DFT results

Crystal & Space group & Case & Theory & Remark & Result & measured \\
\hline
zinc-blende MgSe & - & -1.5% biaxial strain in the (110) plane & PBE0 & - & theoretical electronic band gap 4.28 eV & unstrained MgSe (zincblende, F-43m): band gap 4.0 eV \\
Li$_{2}$TlAsI$_{6}$ & R$\bar{3}$, no. 148 & +2% uniaxial strain along [0001] & evGW0@r2SCAN & - & theoretical electronic band gap 3.32 eV & - \\
ordered MgZnSn$_{0.5}$Ge$_{0.5}$O$_{4}$ & C2/m, no. 12 & - & DFT-PBEsol & - & average ε$_{∞}$ 4.029; n$_{avg}$ (long-wavelength limit, mean over directions) 2.007 & - \\
CaYSeS & R3m & - & DFT-PBEsol & - & stiffness matrix element C13 52.18 GPa; stiffness matrix element C33 115.7 GPa; stiffness matrix element C44 63.23 GPa; Poisson's ratio from the Hill-averaged bulk and shear moduli 0.239; longitudinal wave velocity of the polycrystalline aggregate 5.526 km/s; transverse elastic wave velocity in the polycrystal 3.235 km/s & - \\
In3P2As & I-4m2 & - & GFN1-xTB (tight binding) & - & Hill shear modulus 20.86 GPa; isotropic Young's modulus in the Voigt–Reuss–Hill (VRH) scheme 56.30 GPa; stiffness matrix element C11 95.57 GPa; stiffness matrix element C12 38.86 GPa; stiffness matrix element C13 52.55 GPa; stiffness matrix element C33 81.50 GPa & - \\
ordered AgZnAl$_{0.5}$Ga$_{0.5}$Te$_{3}$ & P1, no. 1 & at 6 GPa & PET-MAD-S 1.6 (machine-learned potential) & without LO-TO splitting & highest Γ-point phonon frequency 361 1/cm & - \\
ordered Mg$_{0.5}$Zn$_{0.25}$Cd$_{0.25}$Se & Cm, no. 8 & +2% biaxial strain in the (010) plane & HISS & - & theoretical E$_{g}$ (direct) 2.780 eV & - \\
Nb2V2CN3 & P2/m & - & DFT-PBEsol & - & ρ(300 K) 29.4 μΩ cm & - \\